Computed values

Crystal & Space group & System & Theory & Remark & Result \\
\hline
LaYRu₂Zn & Imm2, no. 44 & neutral yttrium-on-zinc antisite defect (Y_Zn), 30-atom cell & r2SCAN meta-GGA & - & density of electronic states g(E) within roughly 0.4 eV on either side of the Fermi level 0.697 states/eV per atom \\
Ba₂LaHfO₆ & C2/m, no. 12 & - & r2SCAN meta-GGA & - & density of electronic states g(E) within roughly 0.4 eV on either side of the Fermi level 0.892 states/eV per atom \\
NbPtGe & P-6m2, no. 187 & - & HSE06 hybrid DFT & - & density of electronic states g(E) within roughly 0.4 eV on either side of the Fermi level 0.502 states/eV per atom \\
TlInTe & Cmc2₁, no. 36 & - & MS1 & - & density of electronic states g(E) within roughly 0.4 eV on either side of the Fermi level 0.251 states/eV per atom \\
Co₂PdSi₂ & P4/mbm, no. 127 & bismuth at the silicon position (Bi_Si), 1 in 12 & MS0 & - & density of electronic states g(E) within roughly 0.4 eV on either side of the Fermi level 0.523 states/eV per atom \\
ScPdNi₄ & F-43m, no. 216 & - & revTPSS & - & density of electronic states g(E) within roughly 0.4 eV on either side of the Fermi level 1.259 states/eV per atom \\
Co₄Ga₃Ge & R3, no. 146 & - & MS-PBEl & - & density of electronic states g(E) within roughly 0.4 eV on either side of the Fermi level 0.686 states/eV per atom; degree of spin polarisation around E_F -31.17 %; largest atomic spin magnetic moment 0.831 μB \\
NiAs-type SnCu & P6₃/mmc, no. 194 & - & HISS & - & density of electronic states g(E) within roughly 0.4 eV on either side of the Fermi level 0.270 states/eV per atom \\
Zr₂AgIn & I4/mmm, no. 139 & lead at the indium position (Pb_In), 1 in 8 & HSE06 hybrid DFT & - & density of electronic states g(E) within roughly 0.4 eV on either side of the Fermi level 0.764 states/eV per atom \\
MgWPt₂ & P4/mmm, no. 123 & cadmium at the magnesium position (Cd_Mg), 1 in 8 & r²SCAN-L & - & density of electronic states g(E) within roughly 0.4 eV on either side of the Fermi level 0.504 states/eV per atom \\
Sc₂ZnGa & P4/mmm, no. 123 & lead at the gallium position (Pb_Ga), 1 in 8 & GGA-PBEsol & - & density of electronic states g(E) within roughly 0.4 eV on either side of the Fermi level 0.637 states/eV per atom \\
AuCu5Sn3Bi3 & P3m1 & - & GGA-PBEsol & - & density of electronic states g(E) within roughly 0.4 eV on either side of the Fermi level 0.389 states/eV per atom \\
Mn3Rh2Se8 & C2/m & Ru substituting for Rh, 1 in 4 & GGA-PBEsol & not the ground state; doubtful: this method may have relaxed the cell to another structure than the given one & density of electronic states g(E) within roughly 0.4 eV on either side of the Fermi level 0.557 states/eV per atom; degree of spin polarisation around E_F -0.15 %; net spin magnetisation per cell 20.02 μB; largest atomic spin magnetic moment 4.026 μB \\
MoSi2-type Cr₂Al & - & molybdenum at the chromium position (Mo_Cr), 10% Mo & MS0 & - & density of electronic states g(E) within roughly 0.4 eV on either side of the Fermi level 0.629 states/eV per atom \\
VW & Pm-3m, no. 221 & neutral vacant tungsten site (Va_W), 32-atom cell & r²SCAN+D3(BJ) & - & density of electronic states g(E) within roughly 0.4 eV on either side of the Fermi level 0.869 states/eV per atom \\
Y₂RuPt₃Ga₄ & P-4m2, no. 115 & neutral vacant ruthenium site (Va_Ru), 40-atom cell & r2SCAN meta-GGA & - & density of electronic states g(E) within roughly 0.4 eV on either side of the Fermi level 0.467 states/eV per atom \\
LaZnIn & P6₃mc, no. 186 & cadmium at the zinc position (Cd_Zn), 1 in 8 & HSE06 hybrid DFT & - & density of electronic states g(E) within roughly 0.4 eV on either side of the Fermi level 0.187 states/eV per atom \\
ordered Ti₂CS₀.₅Se₀.₅ & P-6m2, no. 187 & - & GGA-PBEsol & - & density of electronic states g(E) within roughly 0.4 eV on either side of the Fermi level 0.301 states/eV per atom \\
SrMgPdZn & R3m, no. 160 & - & HSE06 hybrid DFT & - & density of electronic states g(E) within roughly 0.4 eV on either side of the Fermi level 0.420 states/eV per atom \\
Y₅Ir₂Ga & Fmmm, no. 69 & tantalum at the yttrium position (Ta_Y) (3-fold site), 1 in 20 & HSE06 hybrid DFT & - & density of electronic states g(E) within roughly 0.4 eV on either side of the Fermi level 0.737 states/eV per atom \\
BaNi2SnSb & P4/nmm & Mg substituting for Sn, 10% Mg & r²SCAN+SOC & - & density of electronic states g(E) within roughly 0.4 eV on either side of the Fermi level 0.711 states/eV per atom \\
Ba₂PdAu₆Si & R-3m, no. 166 & - & r2SCAN meta-GGA & - & density of electronic states g(E) within roughly 0.4 eV on either side of the Fermi level 0.365 states/eV per atom \\
HfRh₆Ge₃P & P-6m2, no. 187 & neutral hydrogen interstitial (Hᵢ), 33-atom cell & r2SCAN meta-GGA & - & density of electronic states g(E) within roughly 0.4 eV on either side of the Fermi level 0.430 states/eV per atom \\
(110)-oriented GeSiC surface & I4₁md, no. 109 & 5.9 Å film & HSE06 hybrid DFT & - & density of electronic states g(E) within roughly 0.4 eV on either side of the Fermi level 0.229 states/eV per atom \\
Y₂Pd₆PS₇ & I222, no. 23 & middle pair & r2SCAN meta-GGA & - & density of electronic states g(E) within roughly 0.4 eV on either side of the Fermi level 0.237 states/eV per atom \\
YMnSi & Pnma, no. 62 & neutral silicon-on-manganese antisite defect (Si_Mn), 24-atom cell & r2SCAN meta-GGA & - & density of electronic states g(E) within roughly 0.4 eV on either side of the Fermi level 0.563 states/eV per atom; degree of spin polarisation around E_F -6.09 %; net spin magnetisation per cell 3.216 μB; largest atomic spin magnetic moment 3.760 μB \\
Cr₃W₂ & C2/m, no. 12 & - & GGA-PBEsol & - & density of electronic states g(E) within roughly 0.4 eV on either side of the Fermi level 0.752 states/eV per atom \\
MnFe15 & Pm-3m & - & r2SCAN meta-GGA & - & density of electronic states g(E) within roughly 0.4 eV on either side of the Fermi level 0.784 states/eV per atom; degree of spin polarisation around E_F -60.33 %; largest atomic spin magnetic moment 3.367 μB \\
Ca₂Au₃Ga₄Al & P-4m2, no. 115 & neutral vacant calcium site (Va_Ca), 30-atom cell & r2SCAN meta-GGA & - & density of electronic states g(E) within roughly 0.4 eV on either side of the Fermi level 0.415 states/eV per atom \\
CaAg4Al6 & P-6m2 & - & GGA-PBEsol & - & density of electronic states g(E) within roughly 0.4 eV on either side of the Fermi level 0.300 states/eV per atom \\
ordered Hf₀.₅Zr₀.₅Sb₀.₅As₀.₅ & P-3m1, no. 164 & neutral hafnium-on-antimony antisite defect (Hf_Sb), 32-atom cell & r²SCAN+SOC & - & density of electronic states g(E) within roughly 0.4 eV on either side of the Fermi level 0.478 states/eV per atom \\
Co₄CuPt₃Ni₆ & P1, no. 1 & - & r2SCAN meta-GGA & - & density of electronic states g(E) within roughly 0.4 eV on either side of the Fermi level 0.895 states/eV per atom; degree of spin polarisation around E_F -68.17 %; largest atomic spin magnetic moment 2.107 μB; E_mix (ref. Co₂Pt₂Ni₃ and Co₂Cu₂Ni₃, both C2/m) 1.376 meV/atom \\